Computed values

With MS-PBEl, we obtain for an Au(Cu) center in L12 PdCu₃ (x_Au = 8.33%) a density of states within about 0.4 eV of the Fermi level of 0.390 states/eV per atom.
With r2SCAN, we obtain for a Ru(Al) center in D03 Cu₃Al (1/8 substitution) a density of states within about 0.4 eV of the Fermi level of 0.333 states/eV per atom.
With LDA, we obtain for Ti₂TaMoS₈ (No. 44) (remark: doubtful: it includes the strain energy of another functional's geometry) an energy of formation of -1.33 eV/atom.
With PBEsol, we obtain for an As(P) center (5-fold site) in La₂Ir₂Pt₂P₃ (No. 119) (1/12 substitution) (remark: doubtful: it relaxed to a cell whose proportions differ from the given one's by over 8%) a density of states within about 0.4 eV of the Fermi level of 0.351 states/eV per atom.
With r2SCAN+D3(BJ), we obtain for Bi substituting for Se (site 1 of 2) in HfZr3S6Se2 (Cm) (12.5% Bi) a lattice constant a of 25.04 Å, a lattice constant b of 3.668 Å, a lattice constant c of 6.400 Å, a mean distance from the doped site to its 3 nearest neighbours of 3.034 Å and a change in volume per atom of 1.174 %.
With SOGGA, we obtain for rhombohedral NdOF (11-20) (thickness t = 3.9 Å) an ionization energy of 3.14 eV.
Calculations on Y₂Ni₃ (110) (No. 64) (thickness t = 8.8 Å) with HSE12s (remark: doubtful: it includes the strain energy of another functional's geometry) yield a surface energy of 1.47 J/m2.
With r2SCAN+SOC, we obtain for the (11-20) surface of LaTlSSe (R3m) (4.3 Å film) (remark: doubtful: it includes the strain energy of another functional's geometry) a surface energy of 0.48 J/m2.
Calculations on ZnSnPSb (010) (No. 9) (thickness t = 8.4 Å) with HISS yield a calculated smallest direct gap of 1.550 eV.
With PBEsol, we obtain for a Ni(Co) center (6-fold site) in Ta₆Co₇ (No. 166) (1/28 substitution) a density of states within about 0.4 eV of the Fermi level of 1.165 states/eV per atom.
Calculations on MnCoPt₂Ni₂ (001) (No. 10) (thickness t = 6.3 Å) with HISS yield a density of states within about 0.2 eV of the Fermi level of 0.251 states/eV per atom, a spin polarisation near the Fermi level of -12.66 % and a largest spin moment on one atom of 4.057 μB.
With PBEsol, we obtain for Pt₃Ag₂ (10-11) (No. 166) (thickness t = 9.6 Å) a density of states within about 0.2 eV of the Fermi level of 1.005 states/eV per atom.
With AM05, we obtain for In substituting for Ge (site 3 of 3) in Y2Pt3AlGe4 (P-4m2) (1 in 16) (remark: doubtful) a density of states within about 0.4 eV of the Fermi level of 0.327 states/eV per atom.
With PET-MAD-S 1.6 (machine-learned potential), we obtain for a neutral Ge vacancy (next to 4 Ge, 1 Nb, 1 Si and 4 W) in NbWGe2Si2 (P4mm) (24-atom cell, from the pure elements) a defect formation energy of 1.64 eV.
Calculations on PtZn₃ (100) (No. 59) (thickness t = 4.4 Å) with HSE06 (remark: doubtful: it includes the strain energy of another functional's geometry) yield a surface energy of 1.01 J/m2.
With vdW-DF-C09, we obtain for Sr₃Ca₃SnSi₂ (No. 190) (remark: doubtful: it includes the strain energy of another functional's geometry) an energy of formation of -0.62 eV/atom.
With HSE12s, we obtain for a B(Be)[0] center (11-fold site) in Be₄B (No. 129) (periodic cell with 40 atoms) a density of states within about 0.4 eV of the Fermi level of 0.084 states/eV per atom.
With PBEsol, we obtain for neutral vanadium on the Rh site (14-fold site) in Sc₂VRh₅B₂ (No. 127) (40-atom simulation cell, with respect to the elemental phases) a defect formation energy of 0.83 eV.
Calculations on an Oᵢ[0] center in Zr₅CSb₃ (No. 193) (36-atom simulation cell, with respect to the elemental phases) with r2SCAN yield a defect formation energy of -2.40 eV.
Calculations on TaAu₅ (10-10) (No. 189) (thickness t = 8.5 Å) with optB88-vdW yield a work function of 5.23 eV.
With r2SCAN, we obtain for the (001) surface of Mg2Ni4C (I41/amd) (5.6 Å film) a mean distance to the nearest neighbour of 2.080 Å, a distance between the film's outermost nuclei of 4.019 Å and a shortest distance between two atoms of 1.788 Å.
With MS1, we obtain for a Sn(Ga) center in Ti₂GaC MAX phase (1/8 substitution) a density of states within about 0.4 eV of the Fermi level of 0.337 states/eV per atom.
With r2SCAN, we obtain for an Au(Si) center in SiO₂ (No. 122) (1/16 substitution) a mean distance from the doped site to its 4 nearest neighbours of 1.954 Å and a change in volume per atom of -1.106 %.
With HSE06, we obtain for the (100) surface of NbAsO5 (P4/n) (9.9 Å film) an ionization energy of 8.77 eV.